{"formula": "Ba9Ge4O", "sg": "C2/m", "case": "neutral Ge vacancy, 28-atom cell", "xc": "PBEsol", "theoretical occupied-unoccupied gap [eV]": 0.000}
{"formula": "(112̄0)-oriented NiBa₂Ge surface", "sg": "R3m", "case": "8.5 Å slab", "xc": "r2SCAN", "work function Φ [eV]": 2.31}
{"formula": "Zn₃S₂Se", "sg": "P31m", "xc": "HSE06", "volume per atom [Å3/atom]": 21.0}
{"formula": "SnPb₆Se₂Te₅", "sg": "I4mm", "case": "As_{Te} center (site 1 of 5), 10% As-doped", "xc": "PBEsol", "remark": "doubtful", "total magnetic moment per cell [μ_B]": 0.250, "largest local spin magnetic moment μ_spin [μ_B]": 0.125}
{"formula": "Sc₄SiPS₂", "case": "(100) film, with a thickness of about 10 Å", "xc": "r2SCAN", "work function Φ [eV]": 3.65}
{"formula": "(112̄0)-oriented AuAgK₂Te₂ surface", "sg": "P6̄m2", "case": "4.7 Å slab", "xc": "r2SCAN", "surface energy γ [J m⁻²]": 0.30}
{"formula": "gamma-pentaniobium trisilicide", "case": "Pt_{Si} center, 1 out of 12", "xc": "r²SCAN+rVV10", "substitution energy E_sub [eV]": 0.62}
{"formula": "arsenic selenide", "sg": "P3̄m1", "case": "sheet, number of layers: 2", "xc": "PET-MAD-S 1.6+D3(BJ) (machine-learned potential)", "energy of cleavage [J m⁻²]": 0.36}